Calculated properties

## V<sub>6</sub>AlGe (space group Pm-3)
BEEF-vdW results
mean density of states in a window of roughly ±0.4 eV centred on E<sub>F</sub>: 1.392 states/eV per atom
electron spin polarization in an energy window around E<sub>F</sub>: -5.87 %
largest on-site spin moment: 0.166 Bohr magnetons

## Ba2Au3Sn4Ge (space group P-4m2)
BEEF-vdW results
mean density of states in a window of roughly ±0.4 eV centred on E<sub>F</sub>: 0.387 states/eV per atom